Calculated properties

When rock-salt indium monoselenide is calculated with PET-MAD-S 1.6 (machine-learned potential), the heat of formation is -0.56 eV/atom. Experiment gives InSe (phase not stated) a formation enthalpy of -28 kcal/mol (298 K). We ran r2SCAN meta-GGA on L21 TaNi2Al and found that its heat of formation is -0.47 eV/atom. We ran MACE-MPA-0 (machine-learned potential) on MnNi5 (space group P4/mmm) (remark: not the ground state) and found that its heat of formation is -0.01 eV/atom. We ran MS2 on Mg2PtRhCu4 (space group I4/mmm) (remark: doubtful: it includes the strain energy of another functional's geometry) and found that its heat of formation is -0.25 eV/atom. We ran DFT-LDA on Ta3ZrC4 (space group Pmmm) and found that its heat of formation is -0.75 eV/atom. When BaAgGaSn2 (space group I-4m2) is calculated with PET-MAD-S 1.6 (machine-learned potential), the heat of formation is -0.46 eV/atom. When CaScAg2Pb2 (space group P-3m1) is calculated with r2SCAN meta-GGA, the heat of formation is -0.38 eV/atom. When NaYS2 (space group P-3m1) is calculated with WC, the heat of formation is -1.87 eV/atom. When Ba8PdPtP2 (space group C2/m) is calculated with GGA-PBEsol, the heat of formation is -0.64 eV/atom. We ran r2SCAN meta-GGA on Hf2Ru3Ni (space group R-3m) and found that its heat of formation is -0.40 eV/atom. We ran GGA-PBEsol on MnP (space group Cmcm) and found that its heat of formation is -0.38 eV/atom. Measurements on MnP (phase not stated) find a formation enthalpy of -96.2 kJ/mol (298 K, relative to red phosphorus). We ran SCAN+rVV10 on AuRhCuZn (space group F-43m) (remark: doubtful: it includes the strain energy of another functional's geometry) and found that its heat of formation is -0.22 eV/atom. We ran r2SCAN meta-GGA on LiAlO2 (lithium metaaluminate) (space group I-42d) and found that its heat of formation is -2.94 eV/atom. Measurements on LiAlO2 (phase not stated) find a formation enthalpy of -1190 kJ/mol (298 K). When MgCd2Zn3Te6 (space group Cm) is calculated with HSE06 hybrid DFT, the heat of formation is -0.66 eV/atom. We ran MACE-MPA-0 (machine-learned potential) on BaSr2O3 (space group Cmcm) and found that its heat of formation is -2.70 eV/atom. We ran RPA@r2SCAN on LiCaSeCl (space group R3m) and found that its heat of formation is -1.90 eV/atom. We ran SevenNet-0 (machine-learned potential) on Ca2GeO4 (calcium orthogermanate) (space group Pbam) and found that its heat of formation is -2.49 eV/atom. When ZrHf2S3Se3 (space group P3m1) is calculated with r2SCAN+D3(BJ), the heat of formation is -1.72 eV/atom. When BiSeI (bismuth selenoiodide) (space group C2/m) is calculated with rVV10, the heat of formation is -0.58 eV/atom. When BiSeI (Pnma) is measured, the formation enthalpy is -27.2 kcal/mol (vapour pressure measurement). When Sb2O5 (diantimony pentoxide) (space group C2/c) is calculated with MACE-MPA-0 (machine-learned potential), the heat of formation is -1.44 eV/atom. Measurements on it find a formation enthalpy of -230 kcal/mol (291 K). We ran PET-MAD-S 1.6 (machine-learned potential) on Sr2Sc2InGa (space group Imma) and found that its heat of formation is -0.48 eV/atom. When Sr3LaY3O9 (space group R3) is calculated with DFT-LDA, the heat of formation is -3.55 eV/atom. When In4Al2N3P3 (space group C222) is calculated with r2SCAN meta-GGA, the heat of formation is -0.32 eV/atom. When Zr2AuCu (space group P4/mmm) is calculated with HSE06 hybrid DFT, the heat of formation is -0.26 eV/atom.